Computed values

| crystal | functional | remark | thermochemical threshold energy at 0 K [eV] |
|---|---|---|---|
| the gas-phase dissociative electron attachment e⁻ + LaCl3(CO) → LaCl2(CO)⁻ + Cl | B2GP-PLYP-D3(BJ)//ωB97X-D3(BJ) | not checked against measurements | 3.78 |
| gas-phase dissociative ionization e⁻ + GeMe3(SMe) → GeMe3 + SMe⁺ (rearranged) + 2 e⁻ | CCSD(T)//ωB97X-D3(BJ) | not checked against measurements | 11.31 |